ZnCN$_{2}$ [#166]
functional: GGA-PBEsol
incompressibility: 123 GPa

ZrNbAs [#139]
functional: PET-OMat-S (machine-learned potential)
incompressibility: 150 GPa

YNi$_{2}$GeP [#107]
functional: HSE
incompressibility: 144 GPa

BaAgGa$_{6}$ [#123]
functional: PET-OMat-S (machine-learned potential)
incompressibility: 48 GPa

In7As3Sb4 [R3m]
functional: GGA-PBEsol
incompressibility: 47 GPa

half-Heusler TiRhSb
functional: vdW-DF
incompressibility: 127 GPa

CsCl-type CsI [#221], at 1 GPa
functional: r²SCAN
incompressibility: 17 GPa
experimental value: CsI (Pm-3m) at ambient pressure: bulk modulus 12.4 GPa (298 K, adiabatic)

AgInS2 [P3m1]
functional: GGA-PBEsol
incompressibility: 75 GPa
experimental value: AgInS2 (chalcopyrite, I-42d): bulk modulus 54.1 GPa

SrPt$_{3}$Ga$_{4}$ [#123]
functional: GGA-PBEsol
incompressibility: 112 GPa

AgHg$_{2}$InTe$_{2}$Se$_{2}$ [#42]
functional: PET-MAD-S 1.6 (machine-learned potential)
incompressibility: 42 GPa

Ti$_{5}$MoCo$_{4}$ [#123]
functional: MACE-MPA-0 (machine-learned potential)
incompressibility: 163 GPa

L10 NiPd [P4/mmm]
functional: GGA-PBEsol
incompressibility: 209 GPa

InGaAl3N5 [Imm2]
functional: GGA-PBEsol
incompressibility: 184 GPa

Mg$_{2}$NiPd [#225]
functional: PET-OMat-S (machine-learned potential)
incompressibility: 93 GPa

NbCr2C2N [Amm2]
functional: GGA-PBEsol
incompressibility: 343 GPa

Pd5Au2Cu [I4/mmm]
functional: GGA-PBEsol
incompressibility: 193 GPa

Ba$_{2}$SrNa [#216]
functional: MACE-MPA-0 (machine-learned potential)
incompressibility: 8 GPa

Nb$_{2}$AgC [#194]
functional: PET-OMat-S (machine-learned potential)
incompressibility: 142 GPa

YLuF$_{2}$Cl$_{4}$ [#5]
functional: GGA-PBEsol
incompressibility: 65 GPa

PtCu$_{2}$In [#119]
functional: GGA-PBEsol
incompressibility: 166 GPa

Cu2HgO4 [I41/amd]
functional: GGA-PBEsol
incompressibility: 60 GPa

RbTl$_{2}$InBr$_{4}$ [#10]
functional: PET-MAD-S 1.6 (machine-learned potential)
incompressibility: 17 GPa

Cd2 Ni1 Rh1 [P4/mmm, tetragonal]
functional: GGA-PBEsol
incompressibility: 150 GPa

Sc$_{3}$SiN [#127]
functional: MACE-MPA-0 (machine-learned potential)
incompressibility: 116 GPa